At the r²SCAN level, an aluminum interstitial (Al(i)) in amorphous La0.4O0.6 (site-averaged, EF at VBM, μ_Al from fcc Al) (remark: the same calculation in HSE06 failed its lab check; a learned potential made the glass) shows a defect formation energy (q = +3) of -8.59 eV, a defect formation energy (q = +2) of -5.47 eV and a defect formation energy (q = +1) of -2.23 eV.

According to r2SCAN+rVV10, amorphous Hf0.78Zr0.22O2 (remark: a learned potential made the glass) has a density of 8.625 g/cm³, a modulus of elasticity in tension of 154.245 GPa, an average cation coordination number of 6.570, a mean nearest-neighbour bond distance of 2.119 Å and a formation energy per atom of -3.715 eV atom⁻¹.

According to r2SCAN+rVV10, amorphous Al0.77Hf0.17Sr0.06O1.4N0.11 (remark: a learned potential made the glass) has a site-averaged Al Born charge of 2.76 e, a site-averaged Hf Born charge of 4.42 e, a site-averaged N Born charge of -2.31 e, a site-averaged O Born charge of -1.99 e and a site-averaged Sr Born charge of 2.55 e.

According to r2SCAN+rVV10, amorphous Si53Al47 oxynitride with 22% N (remark: a learned potential made the glass; this method failed its lab check; its conductivities tend to be low) has an AF thermal conductivity at 600 K of 1.45 W m-1 K-1.

At the r2SCAN+rVV10 level, amorphous Al42Si36Hf22 oxynitride with 21% N (remark: a learned potential made the glass; this method failed its lab check; its conductivities tend to be low) shows an AF thermal conductivity at 100 K of 0.379 W m-1 K-1, an AF thermal conductivity at 150 K of 0.569 W m-1 K-1, an AF thermal conductivity at 200 K of 0.714 W m-1 K-1, an AF thermal conductivity at 250 K of 0.822 W m-1 K-1, an AF thermal conductivity at 400 K of 1.01 W m-1 K-1 and an AF thermal conductivity at 500 K of 1.08 W m-1 K-1.

At the r2SCAN+rVV10 level, amorphous (TeO2)0.701(WO3)0.249(ZrO2)0.05 (remark: a learned potential made the glass; this method failed its lab check; its conductivities tend to be low) shows an AF thermal conductivity at 100 K of 0.305 W m-1 K-1, an AF thermal conductivity at 150 K of 0.394 W m-1 K-1, an AF thermal conductivity at 200 K of 0.457 W m-1 K-1, an AF thermal conductivity at 250 K of 0.503 W m-1 K-1, an AF thermal conductivity at 400 K of 0.581 W m-1 K-1 and an AF thermal conductivity at 500 K of 0.607 W m-1 K-1.

At the r2SCAN+rVV10 level, amorphous Si0.67La0.33O0.94N0.6 (remark: a learned potential made the glass) shows a specific heat capacity in the harmonic approximation at 100 K of 0.182 J g⁻¹ K⁻¹, a specific heat capacity in the harmonic approximation at 150 K of 0.275 J g⁻¹ K⁻¹, a specific heat capacity in the harmonic approximation at 200 K of 0.352 J g⁻¹ K⁻¹, a specific heat capacity in the harmonic approximation at 250 K of 0.415 J g⁻¹ K⁻¹, a specific heat capacity in the harmonic approximation at 300 K of 0.467 J g⁻¹ K⁻¹ and a specific heat capacity in the harmonic approximation at 400 K of 0.543 J g⁻¹ K⁻¹.

At the r2SCAN+rVV10 level, amorphous Al2O3-doped SnO2 (17 mol% Al2O3) (remark: a learned potential made the glass) shows a Cahill-Pohl lower limit to the thermal conductivity at 300 K of 1.1 W m-1 K-1, a high-temperature amorphous limit of thermal conductivity (Cahill–Pohl) of 1.2 W m-1 K-1, a P-wave velocity VP of 5.68 km/s and a transverse sound velocity of 3.03 km/s.